First-principles data

We ran WC on SrMgPdSi2 (I-4m2) and found that its density of states within about 0.4 eV of the Fermi level is 0.344 states/eV per atom.

We ran r2SCAN on a neutral vacancy on the lead sublattice (V_Pb) in K2PbSeTe (P2_1/m, monoclinic) (40-atom cell) and found that its mean outward shift of the defect site's first shell of neighbours is 0.109 Å and its largest shift of a host atom is 0.304 Å.

When the (010) surface of IrSn4 (Ccce) (5.7 Å film) is calculated with PET-MAD-S 1.6 (machine-learned potential), the surface energy is 0.59 J/m2.

When LaCoZn (P-62m, hexagonal) is calculated with r2SCAN, the lattice constant a is 7.121 Å, the lattice constant c is 3.906 Å, the density is 7.646 g/cm³, the mean distance to the nearest neighbour is 2.714 Å and the shortest distance between two atoms is 2.516 Å.

When Al substituting for Fe in Cu3FeSe4 (P-43m) (1 in 4) is calculated with PBEsol, the substitution energy is -0.96 eV.

We ran PET-OMat-S (machine-learned potential) on Cu2HfSe2Te (C2/m, monoclinic) and found that its formation energy is -0.66 eV/atom.

We ran PBEsol on Mg4Sc6HfZr (I4/mmm, tetragonal) and found that its longitudinal speed of sound in a polycrystal is 5.138 km/s, its transverse speed of sound in a polycrystal is 2.956 km/s and its elastic Debye temperature is 344.8 K.

When a zinc-for-indium substitution (Zn_In) (site 4 of 4) in AuAgIn (P3m1, trigonal) (1 in 16) is calculated with r2SCAN+SOC, the density of states within about 0.4 eV of the Fermi level is 0.287 states/eV per atom.